optB88-vdW//rev-vdW-DF2 gives MoCl5 adsorbed on Mo(321) precovered with 5.4 Si per nm² (1.11 nm² cell) (remark: the same calculation in rev-vdW-DF2 missed its lab check on clean surfaces; an adsorbed state may be short-lived; it may split as it lands; the clean surface was searched harder than the layer) a change in adsorption energy from the clean surface (positive if weaker) of 2.73 eV.